First-principles data

At the GGA-PBEsol level, the W_Ti defect (site 1 of 2) in Mo3 N6 Nb1 Ti2 (#146) (1 in 8) (remark: doubtful) shows a substitution energy E_sub of 2.56 eV.

According to r²SCAN, Ti substituting for Hf (site 1 of 3) in Hf5C4N (C2/m) (1 in 15) has a substitution energy E_sub of 0.58 eV.

At the GGA-PBEsol level, V substituting for Hf (site 2 of 2) in Hf3Pd4Bi2Sb2 (Fmm2) (1 in 9) shows a substitution energy E_sub of 2.25 eV.

At the r²SCAN level, Si substituting for Ga (next to 8 Ga and 4 Hf) in Mg2HfGa5 (C2/m) (1 in 20) (remark: doubtful) shows a substitution energy E_sub of 0.37 eV.

According to r²SCAN+D4, the Cu_Cd defect in Cd1 Cs2 S2 (#72) (1 in 6) (remark: doubtful: it includes the strain energy of another functional's geometry) has a substitution energy E_sub of 1.76 eV.

According to r²SCAN, Nb substituting for Ta in TaRhNiZn (I-4m2) (1 in 8) has a substitution energy E_sub of 0.12 eV.

At the GGA-PBEsol level, Te substituting for Si in BaSi2 (P4332) (1 in 16) (remark: doubtful: it includes the strain energy of another functional's geometry) shows a substitution energy E_sub of 0.05 eV.

At the r²SCAN level, the Ca_Ba defect in Ag3 Al4 Ba2 Ga1 (#21) (1 in 6) shows a substitution energy E_sub of -0.01 eV.